At the r²SCAN-D4//ωB97X-D3(BJ) level, the gas-phase dissociative electron attachment e⁻ + IrMe(CO)2 → Ir(CO)2 + CH3⁻ (remark: not checked against measurements) shows a thermochemical threshold E_th(0 K) of 2.50 eV. According to B2GP-PLYP-D3(BJ)//ωB97X-D3(BJ), the gas-phase DEA channel Hf(SiCl₃)Cl₃ + e⁻ → HfCl₃ + SiCl₃⁻ (remark: not checked against measurements) has a thermochemical threshold E_th(0 K) of 0.03 eV. According to ωB97M-V//ωB97X-D3(BJ), the gas-phase dissociative ionization e⁻ + SiF2(NHtBu) → SiF2⁺ + NHtBu + 2 e⁻ (remark: not checked against measurements) has a thermochemical threshold E_th(0 K) of 12.95 eV. According to B2GP-PLYP-D3(BJ)//ωB97X-D3(BJ), the reaction CH₃(g) + e⁻ → CH₂⁺(g) + H(g) + 2e⁻ (remark: not checked against measurements) has a thermochemical threshold E_th(0 K) of 14.92 eV. According to r²SCAN-D4//ωB97X-D3(BJ), the gas-phase ion-pair formation e⁻ + InMe(CF3) → InMe⁺ + CF3⁻ + e⁻ (remark: not checked against measurements) has a thermochemical threshold E_th(0 K) of 6.94 eV. According to PBE0-D3(BJ)//ωB97X-D3(BJ), gas-phase negative ion formation via e⁻ + C₂F₅Cl → CF₃CFCl + F⁻ (parent molecule: chloropentafluoroethane) (remark: not checked against measurements) has a thermochemical threshold E_th(0 K) of 1.56 eV. According to PBE0-D3(BJ)//ωB97X-D3(BJ), the reaction WF(NH₂)(g) + e⁻ → W(NH₂)⁻(g) + F(g) (remark: not checked against measurements; a ground state's spin is unsure) has a thermochemical threshold E_th(0 K) of 5.36 eV. At the ωB97M-V//ωB97X-D3(BJ) level, the electron-induced loss of a singly charged bromine cation from gas-phase MnBr(CO) leaving neutral Mn(CO) and 2 free electrons (remark: not checked against measurements; a ligand is only loosely held, with no true bond) shows a thermochemical threshold E_th(0 K) of 14.98 eV. According to r²SCAN-D4//ωB97X-D3(BJ), the V⁻ + S channel of DEA to gaseous VS (remark: not checked against measurements) has a thermochemical threshold E_th(0 K) of 4.24 eV. According to ωB97M-V//ωB97X-D3(BJ), the gas-phase dissociative ionization e⁻ + PbOF2 → PbOF + F⁺ + 2 e⁻ (remark: not checked against measurements) has a thermochemical threshold E_th(0 K) of 19.59 eV. At the r²SCAN-D4//ωB97X-D3(BJ) level, GeI(g) + e⁻ → Ge(g) + I⁻(g) (remark: not checked against measurements; an atom's spin-orbit lowering may be too small) shows a thermochemical threshold E_th(0 K) of 0.02 eV. At the ωB97M-V//ωB97X-D3(BJ) level, the gas-phase dissociative ionization e⁻ + InMePh → InPh⁺ + CH3 + 2 e⁻ (remark: not checked against measurements) shows a thermochemical threshold E_th(0 K) of 8.44 eV. According to PBE0-D3(BJ)//ωB97X-D3(BJ), the gas-phase dissociative ionization e⁻ + Ir(CO)(CNMe) → Ir(CO) + CNMe⁺ + 2 e⁻ (CNMe: methyl isocyanide) (remark: not checked against measurements) has a thermochemical threshold E_th(0 K) of 13.65 eV. At the ωB97M-V//ωB97X-D3(BJ) level, the reaction IrBr₃(g) + e⁻ → IrBr₂⁻(g) + Br(g) (remark: not checked against measurements) shows a thermochemical threshold E_th(0 K) of -1.35 eV. According to ωB97M-V//ωB97X-D3(BJ), the gas-phase dissociative electron attachment e⁻ + MnI(CO)5 → MnI(CO)4⁻ + CO (remark: not checked against measurements) has a thermochemical threshold E_th(0 K) of -1.09 eV. According to B2GP-PLYP-D3(BJ)//ωB97X-D3(BJ), the gas-phase ion-pair formation e⁻ + GaH2Et → GaHEt⁺ + H⁻ + e⁻ (remark: not checked against measurements) has a thermochemical threshold E_th(0 K) of 9.10 eV. At the ωB97M-V//ωB97X-D3(BJ) level, the reaction ClNO(g) + e⁻ → NCl⁺(g) + O(g) + 2e⁻ (remark: not checked against measurements) shows a thermochemical threshold E_th(0 K) of 16.08 eV. At the PBE0-D3(BJ)//ωB97X-D3(BJ) level, the reaction FeF₂(CO)₄(g) + e⁻ → FeF(CO)₄⁺(g) + F(g) + 2e⁻ (remark: not checked against measurements; a ground state's spin is unsure) shows a thermochemical threshold E_th(0 K) of 10.98 eV. At the PBE0-D3(BJ)//ωB97X-D3(BJ) level, the gas-phase dissociative electron attachment e⁻ + AlCl2(NEt2) → AlCl(NEt2)⁻ + Cl (remark: not checked against measurements) shows a thermochemical threshold E_th(0 K) of 3.31 eV. At the ωB97M-V//ωB97X-D3(BJ) level, the gas-phase dissociative ionization e⁻ + SbCl2(SH) → SbCl(SH) + Cl⁺ + 2 e⁻ (remark: not checked against measurements) shows a thermochemical threshold E_th(0 K) of 16.32 eV. According to B2GP-PLYP-D3(BJ)//ωB97X-D3(BJ), the gas-phase dissociative electron attachment e⁻ + Al(OH)2 → Al(OH) + OH⁻ (remark: not checked against measurements) has a thermochemical threshold E_th(0 K) of 1.65 eV. According to CCSD(T)//ωB97X-D3(BJ), electron-impact ion-pair formation from gas-phase SbH₂Cl giving SbHCl⁺ and H⁻ (remark: not checked against measurements) has a thermochemical threshold E_th(0 K) of 10.39 eV. At the r²SCAN-D4//ωB97X-D3(BJ) level, the reaction SbO(OH)₂(g) + e⁻ → Sb(OH)₂⁻(g) + O(g) (remark: not checked against measurements) shows a thermochemical threshold E_th(0 K) of 2.46 eV. According to PBE0-D3(BJ)//ωB97X-D3(BJ), the gas-phase DEA channel Sc(SiH₃)Cl₂ + e⁻ → ScCl₂ + SiH₃⁻ (remark: not checked against measurements) has a thermochemical threshold E_th(0 K) of 1.11 eV. At the PBE0-D3(BJ)//ωB97X-D3(BJ) level, the gas-phase ion-pair formation e⁻ + BMe(NMe2)2 → BMe(NMe2)⁺ + NMe2⁻ + e⁻ (remark: not checked against measurements) shows a thermochemical threshold E_th(0 K) of 9.79 eV. According to r²SCAN-D4//ωB97X-D3(BJ), allyl cation formation by electron impact in the gas phase (e + Ni(C3H5) → C3H5⁺ + Ni + 2e) (remark: not checked against measurements; an electronic state is unsure) has a thermochemical threshold E_th(0 K) of 10.36 eV. At the B2GP-PLYP-D3(BJ)//ωB97X-D3(BJ) level, the gas-phase DEA channel MoF₂(NH₂) + e⁻ → MoF₂ + NH₂⁻ (remark: not checked against measurements) shows a thermochemical threshold E_th(0 K) of 3.13 eV. At the PBE0-D3(BJ)//ωB97X-D3(BJ) level, the gas-phase dissociative ionization e⁻ + CoCp(N2) → CoCp + N2⁺ + 2 e⁻ (remark: not checked against measurements) shows a thermochemical threshold E_th(0 K) of 16.89 eV. At the PBE0-D3(BJ)//ωB97X-D3(BJ) level, the electron-induced loss of a singly charged hydrogen cation from gas-phase Si₂H₅Cl leaving neutral SiH₃SiHCl and 2 free electrons (parent molecule: chlorodisilane) (remark: not checked against measurements) shows a thermochemical threshold E_th(0 K) of 17.19 eV. According to B2GP-PLYP-D3(BJ)//ωB97X-D3(BJ), the gas-phase dissociative electron attachment e⁻ + MoCp2F → MoCpF⁻ + Cp (remark: not checked against measurements; spin-contaminated) has a thermochemical threshold E_th(0 K) of 2.98 eV. According to ωB97M-V//ωB97X-D3(BJ), the gas-phase dissociative electron attachment e⁻ + SnMe2(CF3) → SnMe(CF3)⁻ + CH3 (remark: not checked against measurements) has a thermochemical threshold E_th(0 K) of 0.15 eV. According to B2GP-PLYP-D3(BJ)//ωB97X-D3(BJ), the reaction HfF₄(g) + e⁻ → HfF₃⁺(g) + F(g) + 2e⁻ (remark: not checked against measurements) has a thermochemical threshold E_th(0 K) of 14.97 eV.